Simulation summary

According to r²SCAN, LaMgGa (P-62m) has a bulk modulus of 53 GPa.
According to RPBE, GdTaRu2(001) (P4/mmm) has an adsorption energy of H by RPBE of -0.68 eV, an adsorption energy of CO by RPBE of -1.453 eV and an adsorption energy of H less that of CO by RPBE of 0.77 eV.
At the r²SCAN level, Zr3GeO (Cmcm) shows a density of 7.17 g/cm³, an energy above competing phases of 27 meV/atom, a cohesive energy of 6.38 eV/atom and a states at Fermi level of 0.35 per eV per atom.
According to the study of adsorption in HSE06+D4 (starting from r2SCAN's structures), TbPdIn(11-21) (P-62m) (remark: on one of two sides that nearly tie) has an adsorption energy of H by HSE06+D4 of -0.73 eV, an adsorption energy of S by HSE06+D4 of -2.73 eV and an adsorption energy of H less that of S by HSE06+D4 of 2.00 eV.
At the HSE06 level, Ag2ZnSiTe3S (Cm) shows a theoretical band gap of 0.96 eV.
At the r2SCAN+rVV10 level, La2Sc3Ga4(20-1) (P2_1/c) shows a work function of 3.43 eV.
At the r2SCAN+rVV10 level, CaPtF6 (R-3) shows a magnetic moment of 0.00 μB/atom.
According to r²SCAN, TlCuHfSe3 (Cmcm) has a volume of 23.9 Å³/atom.